cubic Laves phase NbCr2, Mo replacing Cr, 1 in every 16 substituted; DFT-LDA (remark: doubtful: it includes the strain energy of another functional's geometry); energy of substitution 0.34 eV
TiMoC (P3m1); DFT (PBE) (remark: without LO-TO splitting); highest optical phonon frequency at Γ 648 cm^-1
AgCu2Sn (P21/m); DFT-LDA; mean atomic volume 14.8 A^3/atom
WMo3Se4Te4 (P3m1), neutral W self-interstitial, 36-atom supercell, elemental reference states; PET-MAD-S 1.6 (machine-learned potential) (remark: doubtful: it includes the strain energy of another functional's geometry); ΔEf 3.41 eV